Calculated properties

## (111) slab in vacuum with 8 cation layers cleaved from bulk cubic ZrO₂ (space group P4̄3m), bare slab, symmetry preserved
PBEsol on r2SCAN+rVV10 geometries results
remark: not checked against measurements
energy of the crystal that it was cut from relative to the bulk monoclinic (P21/c) phase: 100.1 meV per cation

## a free-standing (111) film of 5 cation layers cut from polar orthorhombic (Pca21) HfO2, polar axis c, with 4 × (O replaced by 2 F) on each face per 45 Å² cell
LDA on r2SCAN+rVV10 geometries results
remark: not checked against measurements
energy of the crystal that it was cut from relative to the bulk monoclinic (P21/c) phase: 48.6 meV per cation
vacuum level at the polarization's positive face minus that at its negative face: -1.23 eV

## antipolar Pbca Hf₀.₅Zr₀.₅O₂ (001) slab in vacuum (2 cation layers), orientation given in the axes of a 10.0 × 5.2 × 5.1 Å cell, Hf planes alternating with Zr planes, both faces clean
one-shot HSE06 on r2SCAN+rVV10 orbitals and geometries results
remark: not checked against measurements
energy of the crystal that it was cut from relative to the bulk monoclinic (P21/c) phase: 55.1 meV per cation